Simulation summary

Crystal	Space group	Case	Theory	Remark	Result
zinc-blende GaAs	-	+0.75% equibiaxial strain in (110)	MACE-MPA-0 (machine-learned potential)	-	lowest optical phonon at the zone centre (negative if imaginary) 242.8 cm⁻¹
C15 ScAl2	-	under 5 GPa	PBE	-	lowest optical phonon at the zone centre (negative if imaginary) 163.7 cm⁻¹
SrAsFeMnO6	#146	-	PET-OMat-S (machine-learned potential)	not the ground state	lowest optical phonon at the zone centre (negative if imaginary) 93.18 cm⁻¹
CdHgSeTe	#156	-1% uniaxial deformation along [0001]	PBEsol	-	lowest optical phonon at the zone centre (negative if imaginary) 24.80 cm⁻¹
BiSbSe3	#160	+0.5% equibiaxial strain in (0001)	PET-OMAD-S+D3(BJ) (machine-learned potential)	-	lowest optical phonon at the zone centre (negative if imaginary) 52.77 cm⁻¹
Au2AgGa	#187	-	SevenNet-l3i5 (machine-learned potential)	doubtful: it relaxed to a cell whose proportions differ from the given one's by over 8%	lowest optical phonon at the zone centre (negative if imaginary) 44.77 cm⁻¹
Mg3SSeTe	#156	-	PBE	-	lowest optical phonon at the zone centre (negative if imaginary) 40.46 cm⁻¹; mean electronic relative permittivity 4.848; long-wavelength refractive index (mean over directions) 2.202
Cu5In4Sn	#8	-	PET-OMat-S (machine-learned potential)	-	lowest optical phonon at the zone centre (negative if imaginary) 32.27 cm⁻¹
BiSbSeTe2	-	two-dimensional crystal, ε_biax = +0.5% in plane	PBEsol	-	lowest optical phonon at the zone centre (negative if imaginary) 43.84 cm⁻¹
AgTa2Sb3	P-4m2	-	PBEsol	-	lowest optical phonon at the zone centre (negative if imaginary) 85.83 cm⁻¹
PbSnSe2	#166	-	MS2	-	lowest optical phonon at the zone centre (negative if imaginary) 38.09 cm⁻¹
ordered GaTe0.5Se0.5	-	two-dimensional crystal, uniaxial ΔL/L0 = -1% along the in-plane direction orthogonal to a shortest lattice vector	PBEsol	-	lowest optical phonon at the zone centre (negative if imaginary) 47.68 cm⁻¹